PBEsol predicts that tetragonal Cd2 Mg1 S4 Zn1 [P-42m, #111] (in the unit cell of MgCd2ZnSe4) has a mean distance to the nearest neighbour of 2.515 Å and a mean distance from the S site to its 4 nearest neighbours of 2.573 Å.
r2SCAN gives monoclinic C1 Ge4 Si4 Sn1 [Cm, #8] ((100)-plane biaxial strain: +2.25%) a lattice constant a of 19.91 Å, a lattice constant b of 3.888 Å, a lattice constant c of 5.544 Å, a density of 4.290 g/cm³, a mean distance to the nearest neighbour of 2.260 Å and a shortest distance from Ge to its first shell of neighbours of 2.384 Å.